Computed values

gaseous WSCl2, name: dichlorosulfidotungsten / binary-encounter-Bethe (BEB) theory on Hartree-Fock orbitals with an ωB97M-V threshold (remark: not checked against measurements; Hartree-Fock's electronic state may differ from DFT's; a ground state's spin is unsure) / σ_ion (total, electron impact, 70 eV): 13.7 Å² / σ_ion (total, electron impact, 100 eV): 13.2 Å² / σ_ion (total, electron impact, 200 eV): 10.2 Å² / σ_ion (total, electron impact, 500 eV): 5.90 Å² / σ_ion (total, electron impact, 1000 eV): 3.55 Å²
loss of one Si atom from adsorbed SiCH3 to the W(110) surface, leaving CH3* and Si* / rev-vdW-DF2 (remark: this method missed its lab check) / forward activation barrier from the adsorbed reactant: 1.18 eV
amorphous 5:1:3 indium-gallium-zinc oxide, O atom (bonded to 4 In; 3.73 Å from the defect) at an O vacancy holding one H (charge +1; as H on metal; the missing O was bonded to 2 In, 1 Ga and 1 Zn; nearest metals In at 2.0 Å, In at 2.2 Å, Zn at 2.5 Å, Ga at 2.8 Å and Zn at 3.6 Å) / HSE06 on r²SCAN geometries (remark: such values missed their lab check; a learned potential made the glass; the structure isn't a minimum in HSE06; the sign means little, as η is near 1) / oxygen-17 quadrupolar coupling C_Q: -2.60 MHz
aluminium nitride (AlN), B_Al defect / DFT (r2SCAN) / unpaired electron count at charge +1: 1 / unpaired electron count at charge 0: 0.0
Ti(C2H4)F3* → TiF3* + C2H4* reaction on aluminum-terminated γ-TiAl(110) / harmonic transition-state theory on r²SCAN+rVV10//rev-vdW-DF2 (remark: the same calculation in rev-vdW-DF2 missed its lab check on barriers; the slab's lower magnetic state isn't used) / base-10 logarithm of the forward reaction rate constant in s⁻¹ at 200 °C: 3.2 / base-10 logarithm of the forward reaction rate constant in s⁻¹ at 300 °C: 4.9 / base-10 logarithm of the forward reaction rate constant in s⁻¹ at 400 °C: 6.1
monoclinic hafnium dioxide, Ti_i defect, charge -1, spin 1/2, about C1 symmetry, nucleus: Ti with 6 O at 2.05 to 2.64 Å and 3 Hf at 2.51 to 2.79 Å, part of the defect and with the most spin / DD-PBE0 on HSE06 geometries (remark: not checked against measurements) / ⁴⁷Ti quadrupolar coupling constant: 60.2 MHz
underdense amorphous InGaZnO4 of density 5.24 g/cm³, O atom (bonded to 2 In and 1 Zn at 1.99 to 2.11 Å), quenched sample no. 3, free of defects / DFT (r2SCAN) (remark: such values missed their lab check; a learned potential made the glass) / oxygen-17 quadrupolar coupling C_Q: 3.42 MHz / asymmetry parameter of the nuclear quadrupole interaction: 0.67
AlMe2Cl adsorbed on hydroxylated hexagonal La2O3(0001), with 10.0 OH per nm², associative (non-dissociative) adsorption at 0.83 nm⁻² / r²SCAN+rVV10 (remark: one of several forms of this termination; the surface is metastable, as it has a lower form) / net atoms-in-molecules (Bader) charge on the adsorbate: 0.01 e / vacuum-level change caused by the adsorbate: 0.89 eV
the reaction HCHO* → HCO* + H* on Si-terminated hexagonal MoSi2(10-11) / rev-vdW-DF2 (remark: not checked against measurements) / ΔrE for separately adsorbed species: 0.09 eV
the gas-phase reaction W(CH3)6 → W(CH2)(CH3)4 + CH4 / r²SCAN+rVV10//PBE0-D3(BJ) (remark: not checked against measurements; a species has a lower, rearranged form) / molar enthalpy of reaction at 298 K: -1.5 kJ/mol
aqueous cleavage of the Si-Si bond of Si(OSiH3)3-SiH3 (a cluster model of silicon under its native oxide) by HF, 1 M etchant, 3 more waters treated explicitly, associative channel / ωB97M-V/C-PCM//B3LYP-D4 (remark: this method missed its lab check) / Gibbs free energy of association of the separated reactants into the reactant complex at 25 °C: 39.2 kJ/mol / ΔG‡(TS1) relative to separated reactants (Si–F formation + 2 H transfers, 25 °C): 74.9 kJ/mol / G_rel of the 1st intermediate (adduct, T = 25 °C, referenced to separated reactants): 64.3 kJ/mol / Gibbs free energy of TS2 (Si–Si bond cleavage) relative to the separated reactants at 25 °C: 116.4 kJ/mol / G_rel of intermediate 2 after bond scission and attachment of a new group to the center (25 °C, reference: separated reactants): 99.4 kJ/mol / G(TS3, H transfer) − G(isolated reactants) at 25 °C: 100.0 kJ/mol
amorphous InGaO_x (In/Ga = 1/2), Ga atom (with a share of the trapped electrons; neighbours O at 1.87, 1.87 and 1.89 Å; nearest metal In at 2.49 Å; 1.61 Å from the defect) at an O vacancy (charge 0; the missing O was bonded to 1 In and 2 Ga; nearest metals Ga at 1.6 Å, Ga at 1.8 Å, In at 2.2 Å, Ga at 3.2 Å and Ga at 3.5 Å) / HSE06 ΔSCF on r²SCAN geometries (remark: not checked against measurements; a learned potential made the glass) / gallium 2p core-level binding energy minus its mean value in the film without defects: -0.03 eV
gas-phase dissociative electron attachment e⁻ + ZnCpMe → ZnCp⁻ + CH3 / ωB97M-V//ωB97X-D3(BJ) (remark: not checked against measurements) / thermodynamic energy threshold E_thr at 0 K: 1.28 eV
HfZrO4 (Pc), Cu on Hf's site, an ordered alloy, in its lowest form at each charge / DFT (r2SCAN) (remark: not checked against measurements) / ε(-/2-) − Ev: 1.25 eV / pressure coefficient of ε(-1/-2) − EV: 13 meV/GPa / pressure dependence of the (-1/-2) level depth below EC, d(EC − ET)/dP: 0 meV/GPa
(0001)-oriented wurtzite-phase ZnO, surface-hydroxylated to 5.6 bridging OH groups/nm², surface O atom (bonded to H and 2 Zn; accepting an H bond from O; 0.2 Å above the adsorbate-free surface's top heavy atom; one of 2 alike) beside reacted InMe3 (split into C2H6In (on O) and CH3 (on Zn)), adsorbate coverage of 0.92 per nm² / r²SCAN ΔSCF on r²SCAN+rVV10 geometries (remark: its lab check passed, but had no case like this; the slab has an unscreened polarization field; other products may be lower) / final-state (screening) contribution to the O 1s binding energy shift from the substrate line: 1.03 eV
chlorine at the coincidence-lattice interface between Mo(110) and the N-terminated (000-1) face of wurtzite-structure AlN, 0.84 nm² of interface per solute atom, surface cell ratio 6:5, relative rotation 19.5°, residual AlN strain 1.4% / -0.6% / RPBE (remark: not checked against measurements; an idealized interface, with no sites tried inside the AlN) / E_seg at the most favorable segregation site, relative to a substitutional site in bulk Mo (negative if bound): -2.57 eV
amorphous 4:1:1 indium-gallium-zinc oxide, O atom (bonded to 3 In and 1 Zn; 2.82 Å from the defect) at interstitial H (charge -1; as a hydroxyl; nearest metals In at 2.4 Å, Zn at 2.5 Å, In at 2.5 Å, In at 2.8 Å and In at 2.9 Å) / LAK on r²SCAN geometries (remark: such values missed their lab check; a learned potential made the glass; metals trap two of the electrons, and in HSE06 such forms are almost never as stable as charge +1; includes a lasting rearrangement of the glass) / oxygen-17 quadrupolar coupling C_Q: 1.93 MHz
TiTaN2 (#141), Ni_Ta defect, ordered phase of the alloy / optB86b-vdW on r²SCAN geometries (remark: not checked against measurements) / E_sol(Ni), μ_Ni = E_bulk(Ni), μ_Ta = E_bulk(Ta): 2.21 eV
the gas-phase reaction CF4 → CF3 + F / ωB97M-V//PBE0-D3(BJ) / molar enthalpy of reaction at 298 K: 544.7 kJ/mol
an antiparallel bilayer of HfSe2 in AbC AcB stacking, sites lettered from the bottom, anions in capitals / optB86b-vdW (remark: not checked against measurements) / potential step (top vacuum minus bottom vacuum): 79.3 mV / interlayer shear mode of rigid layers: 11.8 1/cm / layer-breathing mode (LBM) frequency for rigid layers: 27.0 1/cm / mean on-site electrostatic potential of the top layer with respect to that of the bottom layer: 67.6 mV
elemental silicon (Si), Se_Si–Cl_i pair, charge +1, atom: Si with 3 Si at 2.34 to 2.37 Å and 1 Se at 2.45 Å, 2.5 Å from the defect / r²SCAN ΔSCF (remark: such values missed their lab check; one k-point can split like atoms by about 0.3 eV; the frozen core may make Si's shifts 10 to 20% too large) / ΔEB(Si 2p) relative to the perfect crystal: 0.81 eV / initial-state component of the silicon 2p XPS chemical shift, referenced to the defect-free host: 0.96 eV / screening contribution to the Si 2p binding-energy shift with respect to the pristine crystal: -0.15 eV
isomerization of the cyclic adsorbate cyclo[C(CH3)(O)CHCHCHCH]* to ring-opened CH3C(O)CHCHCHCH* on Rh(111) / rev-vdW-DF2 (remark: not checked against measurements) / ΔrE for separately adsorbed species: -0.39 eV
clean Ge(001)-(2×1), reaction Si (adatom) + Ge (top layer) → Si (top layer) + Ge (adatom) (incorporation of an adatom), periodic surface cell, 2.56 nm² / r²SCAN+rVV10 (remark: not checked against measurements) / reaction energy for incorporation (negative = exothermic): -0.28 eV
tetragonal HfO2 in P42/nmc with Sc at 6.25% of the cation sites, compensating O vacancies at 1.56% and non-compensating O vacancies at 3.12% of the O sites, fully relaxed, single Hf30Sc2O61 SQS / r²SCAN+rVV10 (remark: not checked against measurements; the tetragonal cell is distorted, and is tetragonal only on average) / mean optical dielectric constant: 5.03
gaseous GaMe3(SMe2)⁺, doublet, cation of: (dimethyl sulfide)trimethylgallium / ωB97X-D3(BJ) / min. Ga-C distance (centre to ligand): 1.946 Å / largest Ga–C separation between centre and ligand: 2.412 Å / Ga–S distance: 2.408 Å / narrowest C–Ga–C angle: 98 ° / largest C–Ga–C bond angle: 141 ° / smallest C–Ga–S valence angle: 94 °
pristine Pt(111), reaction [C4H9S]* + Ru(tmm)(CO)3 → [C4H9S]Ru(tmm)(CO)2* + CO (Ru(tmm)(CO)3 = tricarbonyl(trimethylenemethane)ruthenium) at a full inhibitor layer of butanethiol (bound by BuSH → C4H9S* + ½ H2; 5.4 per nm²), less one molecule per cell,, simulation cell cross-section 1.67 nm² / rev-vdW-DF2//r²SCAN+rVV10 (remark: not checked against measurements; from a constrained structure, not a true saddle; the true top may be higher) / ΔE‡ relative to the separated reactants: 2.18 eV / activation barrier relative to the adsorbed state: 2.69 eV
copper dialuminide (CuAl2) (#140), free-standing wire, 1.91 nm across and running along [001],, 96 atoms per unit cell, composition Al64Cu32, T = 300 K, transport along the wire axis / PBEsol on rescaled r²SCAN geometries (remark: not checked against measurements; the k-mesh may miscount a channel) / G_ball (ΔEF = -0.2 eV): 20.5 G₀ / G_ball (ΔEF = -0.1 eV): 23.7 G₀ / G_ball (ΔEF = +0.1 eV): 27.5 G₀ / G_ball (ΔEF = +0.2 eV): 27.3 G₀
the reaction MoO(PhEt)* → Mo(PhEt)* + O* on Mo(321), PhEt: ethylbenzene / harmonic transition-state theory on r²SCAN+rVV10//rev-vdW-DF2 (remark: the same calculation in rev-vdW-DF2 missed its lab check on barriers) / base-10 logarithm of the forward reaction rate constant in s⁻¹ at 200 °C: 1.7 / base-10 logarithm of the forward reaction rate constant in s⁻¹ at 300 °C: 3.6 / base-10 logarithm of the forward reaction rate constant in s⁻¹ at 400 °C: 4.9 / log10 of the reverse rate constant in s⁻¹ at 300 °C, per site at unit coverages: 4.3
intermediate of the gas-phase reaction SiCl(CH3)3 + Si(NH2)(OSiH3)3 → Si(CH3)3(NHSi(OSiH3)3) + HCl, singlet, whose only reacting bonds are the old H-N and the new Si-N; second reactant: a molecular model of an amino group on oxide; surface modeled: silicon oxynitride / ωB97X-D3(BJ) / ΔS with respect to the free reactants at 298 K and 1 bar: -207.1 J/(mol K) / length of the additional Cl-Si bond between the two reactants: 3.33 Å / order of the additional chlorine-silicon bond between the two reacting species from Mayer analysis: 0.14 / net Hirshfeld charge on the first reactant moiety: -0.09 e
unimolecular gas-phase decomposition of ZnH(NH2) to ZnH + NH2 / ωB97M-V//ωB97X-D3(BJ) (remark: not checked against measurements) / ΔE_diss(0 K): 3.63 eV
a-Ta2O5 with a surface OH coverage of 4.7 per nm², tricarbonyl(trimethylenemethane)ruthenium adsorbed on a full inhibitor layer of aniline (bound by aniline + OH* → C6H6N* + H2O; 3.9 per nm²), less one molecule per cell,, simulation cell cross-section 1.27 nm² / ωB97M-V//r²SCAN+rVV10 (remark: not checked against measurements; one patch of a glass that a learned potential made; the slab has a lower form) / adsorption energy for molecular (undissociated) adsorption, negative if favorable: -0.72 eV
two-atom system of uncharged S and Co in free space, lowest-energy electronic solution found, vs. two non-interacting atoms / scalar-relativistic PBE0 (remark: not checked against measurements) / interaction energy ΔE_int at 1.1 Å: 32.89 eV / interaction energy ΔE_int at 1.2 Å: 19.99 eV / interaction energy ΔE_int at 1.3 Å: 11.50 eV / interaction energy ΔE_int at 1.4 Å: 5.514 eV / interaction energy ΔE_int at 1.5 Å: 1.631 eV / interaction energy ΔE_int at 1.6 Å: -0.808 eV